Within r²SCAN, HfCu6Ga6 intermetallic (Immm, orthorhombic) is found to have a reflectance (450 nm) of 57 %, a reflectance (550 nm) of 56 %, a reflectance (633 nm) of 58 % and a reflectance (650 nm) of 59 %.

Sc4Ni5Al (P4/mmm) was studied in r²SCAN, where its reflectance (450 nm) equals 38 %, its reflectance (550 nm) equals 39 %, its reflectance (633 nm) equals 43 % and its reflectance (650 nm) equals 44 %.

Within r²SCAN, Ti5WGa4 intermetallic (P4/mmm, tetragonal) is found to have a reflectance (450 nm) of 51 %, a reflectance (550 nm) of 53 %, a reflectance (633 nm) of 56 % and a reflectance (650 nm) of 56 %.

WPd8 (I4/mmm) was studied in r²SCAN, where its reflectance (450 nm) equals 70 %, its reflectance (550 nm) equals 67 %, its reflectance (633 nm) equals 68 % and its reflectance (650 nm) equals 68 %.

iron palladium phosphide (FePdP6) (C2/m, monoclinic) was studied in r²SCAN, where its reflectance (450 nm) equals 49 %, its reflectance (550 nm) equals 48 %, its reflectance (633 nm) equals 48 % and its reflectance (650 nm) equals 48 %.

Hf6P2N (C2/m) was studied in r²SCAN, where its reflectance (450 nm) equals 50 %, its reflectance (550 nm) equals 50 %, its reflectance (633 nm) equals 50 % and its reflectance (650 nm) equals 49 %.

ScNiRu2Ga4 intermetallic (R-3m, rhombohedral) was studied in r²SCAN, where its reflectance (450 nm) equals 57 %, its reflectance (550 nm) equals 56 %, its reflectance (633 nm) equals 56 % and its reflectance (650 nm) equals 58 %.

Within r²SCAN, Pt8Zn (I4/mmm) is found to have a reflectance (450 nm) of 65 %, a reflectance (550 nm) of 71 %, a reflectance (633 nm) of 73 % and a reflectance (650 nm) of 74 %.

Within r²SCAN, YZnSn2 intermetallic (P4/nmm, tetragonal) is found to have a reflectance (450 nm) of 60 %, a reflectance (550 nm) of 56 %, a reflectance (633 nm) of 54 % and a reflectance (650 nm) of 53 %.

BaAgIn3 intermetallic (Cmcm, orthorhombic) was studied in r²SCAN, where its reflectance (450 nm) equals 56 %, its reflectance (550 nm) equals 52 %, its reflectance (633 nm) equals 57 % and its reflectance (650 nm) equals 58 %.

lanthanum gold silicide (LaAuSi2) (Cmcm, orthorhombic) was studied in r²SCAN, where its reflectance (450 nm) equals 49 %, its reflectance (550 nm) equals 50 %, its reflectance (633 nm) equals 56 % and its reflectance (650 nm) equals 56 %.

Within r²SCAN, MgPd5Au6 intermetallic (Immm, orthorhombic) is found to have a reflectance (450 nm) of 51 %, a reflectance (550 nm) of 56 %, a reflectance (633 nm) of 60 % and a reflectance (650 nm) of 61 %.

Within r²SCAN, NiZn2 intermetallic (Cmcm, orthorhombic) is found to have a reflectance (450 nm) of 44 %, a reflectance (550 nm) of 48 %, a reflectance (633 nm) of 57 % and a reflectance (650 nm) of 58 %.

Within r²SCAN+rVV10, Y4BiPSe2 (P2/m, monoclinic) is found to have a reflectance (450 nm) of 30 %, a reflectance (550 nm) of 26 %, a reflectance (633 nm) of 25 % and a reflectance (650 nm) of 25 %.

Mg3Ni4Ga intermetallic (I4/mmm, tetragonal) was studied in r²SCAN, where its reflectance (450 nm) equals 42 %, its reflectance (550 nm) equals 51 %, its reflectance (633 nm) equals 59 % and its reflectance (650 nm) equals 60 %.

scandium rhodium antimonide (ScRh2Sb2) (Pmmn, orthorhombic) was studied in r²SCAN, where its reflectance (450 nm) equals 43 %, its reflectance (550 nm) equals 46 %, its reflectance (633 nm) equals 52 % and its reflectance (650 nm) equals 52 %.

Within r²SCAN, barium iridium antimonide (BaIr2Sb2) (P21/m, monoclinic) is found to have a reflectance (450 nm) of 37 %, a reflectance (550 nm) of 47 %, a reflectance (633 nm) of 52 % and a reflectance (650 nm) of 53 %.

SrCu3Ga2 (P6/mmm) was studied in r²SCAN, where its reflectance (450 nm) equals 56 %, its reflectance (550 nm) equals 56 %, its reflectance (633 nm) equals 64 % and its reflectance (650 nm) equals 64 %.

Within r²SCAN, lithium ruthenium boride (LiRu2B2) (P4/mbm, tetragonal) is found to have a reflectance (450 nm) of 49 %, a reflectance (550 nm) of 54 %, a reflectance (633 nm) of 54 % and a reflectance (650 nm) of 54 %.

Within r²SCAN, ScRu2Sn intermetallic (P4/mmm, tetragonal) is found to have a reflectance (450 nm) of 44 %, a reflectance (550 nm) of 43 %, a reflectance (633 nm) of 42 % and a reflectance (650 nm) of 41 %.

Within r²SCAN, MgPd5As2 (C2/m) is found to have a reflectance (450 nm) of 48 %, a reflectance (550 nm) of 54 %, a reflectance (633 nm) of 56 % and a reflectance (650 nm) of 57 %.

yttrium copper telluride (Y6CuTe5) (C2/m, monoclinic) was studied in r²SCAN+rVV10, where its reflectance (450 nm) equals 25 %, its reflectance (550 nm) equals 25 %, its reflectance (633 nm) equals 26 % and its reflectance (650 nm) equals 27 %.

Ti2Rh5Ga intermetallic (Pbam, orthorhombic) was studied in r²SCAN, where its reflectance (450 nm) equals 63 %, its reflectance (550 nm) equals 60 %, its reflectance (633 nm) equals 59 % and its reflectance (650 nm) equals 58 %.

Within r²SCAN, Sr2Ir3PdGa4 intermetallic (P-4m2, tetragonal) is found to have a reflectance (450 nm) of 56 %, a reflectance (550 nm) of 60 %, a reflectance (633 nm) of 61 % and a reflectance (650 nm) of 61 %.

Within r²SCAN, lanthanum rhodium iridium germanide (La2RhIr4Ge3) (P-4m2, tetragonal) is found to have a reflectance (450 nm) of 44 %, a reflectance (550 nm) of 50 %, a reflectance (633 nm) of 51 % and a reflectance (650 nm) of 53 %.

Ag4TeS (Imma, orthorhombic) was studied in r²SCAN, where its reflectance (450 nm) equals 27 %, its reflectance (550 nm) equals 27 %, its reflectance (633 nm) equals 32 % and its reflectance (650 nm) equals 33 %.

cerium rhodium silicide (Ce4Rh12Si) (Im-3m, cubic) was studied in r²SCAN, where its reflectance (450 nm) equals 55 %, its reflectance (550 nm) equals 52 %, its reflectance (633 nm) equals 48 % and its reflectance (650 nm) equals 48 %.

MgNb2Ru3 intermetallic (P4/mmm, tetragonal) was studied in r²SCAN, where its reflectance (450 nm) equals 59 %, its reflectance (550 nm) equals 58 %, its reflectance (633 nm) equals 56 % and its reflectance (650 nm) equals 56 %.

strontium silver antimonide (SrAg2Sb2) (P4/nmm, tetragonal) was studied in r²SCAN+rVV10, where its reflectance (450 nm) equals 43 %, its reflectance (550 nm) equals 37 %, its reflectance (633 nm) equals 32 % and its reflectance (650 nm) equals 30 %.

Cu3Ag intermetallic (R-3m, rhombohedral) was studied in r²SCAN, where its reflectance (450 nm) equals 57 %, its reflectance (550 nm) equals 69 %, its reflectance (633 nm) equals 77 % and its reflectance (650 nm) equals 79 %.

Within r²SCAN, copper zinc antimonide (CuZnSb) (F-43m, cubic) is found to have a reflectance (450 nm) of 71 %, a reflectance (550 nm) of 60 %, a reflectance (633 nm) of 51 % and a reflectance (650 nm) of 50 %.

Ta3NiRu2 intermetallic (Cmmm, orthorhombic) was studied in r²SCAN, where its reflectance (450 nm) equals 52 %, its reflectance (550 nm) equals 52 %, its reflectance (633 nm) equals 53 % and its reflectance (650 nm) equals 53 %.